Computed values

We ran DFT-PBEsol on the (100) surface of CaCuAl (I4/mmm) (6.5 Å film) and found that its surface formation energy is 1.0 J m⁻².
When a neutral Fe vacancy in FeIr4Al3 (P4/mmm) (32-atom cell, from the pure elements) is calculated with rVV10 (remark: doubtful: it includes the strain energy of another functional's geometry), the defect formation enthalpy ΔH_f is -0.2 eV.
We ran hybrid DFT (HSE06) on a neutral vacancy on the oxygen sublattice (V_O) in HfGeO4 (I4_1/amd) (calculated in a cell of 36 atoms) and found that its largest displacement magnitude among host-lattice atoms is 0.398 angstrom.
We ran hybrid DFT (HSE06) on the CdHg2Se3 (0 1 0) surface (Cc) (13.0 Å thick film) and found that its CBM depth below vacuum is 4.7 eV.